DFT results

At the SCAN level, KNaIn₂I₄ (#10) (remark: doubtful: it includes the strain energy of another functional's geometry) shows a formation energy from the elements of -1.14 eV per atom.

At the HSE06 level, CsK₃BeBi₂ (#160) shows an ω_max(Γ) of the simulation cell of 655.0 cm^-1 and a ΔH_mix relative to Cs₄BeBi₂ (R-3m) and K₄BeBi₂ (R-3m) of 11.17 meV atom⁻¹.